Simulation summary

Formula  Symmetry  System  Theory  Remark  Result
rhombohedral YOF  R-3m  interstitial Si  DFT (r2SCAN)  the guest may have taken a host atom's site  Bader charge on Si for defect charge state q = +4 3.30 e
zinc-blende boron nitride  -  Siᵢ center  DFT (r2SCAN)  may be far off, from a poor partition  Bader charge on Si for defect charge state q = +4 3.24 e
amorphous SiO₂ with 4.1×10¹⁴ F atoms/cm²  -  top Si atom (originally bonded to 3 O and 1 F), surface area of 1.45 nm² per cell  r2SCAN+rVV10  one patch of a glass that a learned potential made  QTAIM charge of the Si atom 3.37 e; minimum Si-surface bond length 1.61 Å
alpha-arsenic telluride  C2/m  Siᵢ center  r2SCAN+rVV10  -  Bader charge on Si for defect charge state q = +2 0.88 e
α-antimony telluride  -  Si_Te center, lattice site of multiplicity 3 and Wyckoff letter a, bonded to 6 Sb, bond lengths averaging 3.17 Å  r2SCAN+rVV10  -  Bader charge on Si for defect charge state q = -2 -0.33 e
α-aluminum fluoride  -  Si_Al center  DFT (r2SCAN)  -  Bader charge on Si for defect charge state q = +1 3.45 e; Bader charge on Si for defect charge state q = -1 1.83 e
ferroelectric lithium tantalate  -  Siᵢ center  DFT (r2SCAN)  the guest may have taken a host atom's site  Bader charge on Si for defect charge state q = +4 3.31 e
polar orthorhombic zirconia  -  Si_Zr center  DFT (r2SCAN)  this charge state isn't settled  Bader charge on Si for defect charge state q = +4 3.31 e; Bader charge on Si for defect charge state q = +2 3.29 e